W [Pm-3n], +1% uniaxial strain along [110], other dimensions held by GFN1-xTB (tight binding) (remark: without LO-TO splitting) => ω_max(Γ) 374 1/cm
Na2HgCl2Br2 [C2] by PET-OMAD-S+D3(BJ) (machine-learned potential) (remark: without LO-TO splitting) => ω_max(Γ) 220 1/cm
MgPb4Se5 [R3m] by DFT-r2SCAN (remark: without LO-TO splitting) => ω_max(Γ) 296 1/cm
CdMg4S4Se [I-4m2], -3% biaxial strain in the (110) plane by DFT-PBEsol (remark: without LO-TO splitting) => ω_max(Γ) 390 1/cm